Calculated properties

compound  symmetry  case  functional  remark  result
Sc3Cu2Ga (10-18)  P-3m1  -  r2SCAN  -  surface energy 1.5 J/m2
L10 iron platinum  -  -  PBEsol+DMFT at 600 K with a fixed double counting  -  magnetic ions' share of the states at the poorer edge of the gap by DMFT, taken as 0 if there is no gap or a wide band sets it 0.00 %; mean lasting moment of the Fe atoms by DMFT 2.66 μB
Tl2B2Se7  C2/c  -  G0W0 with the Wannier-Mott model (from r2SCAN)  with the binding by the Wannier-Mott model  energy of the lowest direct exciton by G0W0 and the Bethe-Salpeter equation 2.44 eV
CuCdGaS3  Cc  -  HSE06+D3  -  formation energy -0.7 eV/atom
CaSc2F8  I-42m  -  r2SCAN  -  density 3.25 g/cm³; energy above competing phases 32 meV/atom; cohesive energy 5.78 eV/atom
CaAs2  Pna21  (110) surface  r2SCAN  -  ionization potential 4.7 eV
Zr5AgBi3  P6_3/mcm  -  r2SCAN  -  shear modulus 57 GPa; Young's modulus 145 GPa
CaNiIn2 (041)  Cmcm  spin polarization neglected  r2SCAN  -  work function 3.5 eV
iron disilicide  Fm-3m  -  r2SCAN  -  largest atomic moment 0.93 μB; magnetisation 0.00 T; size of the spin polarisation at Fermi level 0.00 %; lead of parallel spins over the best other order -14 meV per magnetic atom
AgCd2GaSe4  I-42m  -  AFQMC on cohesion (against r2SCAN+rVV10)  -  correction by AFQMC to the cohesive energy -0.12 eV per atom
VSbO5  C2/c  -  r2SCAN+U  -  density 4.16 g/cm³; energy above competing phases -34 meV/atom
Sc2Mn3Cu9Sb7  P-6  (10-10) surface  r2SCAN  -  surface energy 0.6 J/m2
CsLiY2S4  Cmcm  -  r2SCAN+rVV10  -  formation energy -2.1 eV/atom
MnPd3Cu4  R-3m  -  r2SCAN  -  formation energy -0.2 eV/atom
C11b FeAl2  -  -  r2SCAN  -  bulk modulus 126 GPa
GaTiTaO6  P42nm  -  the RPA on the volume (on r2SCAN's orbitals)  -  volume by the RPA 10.68 Å³ per atom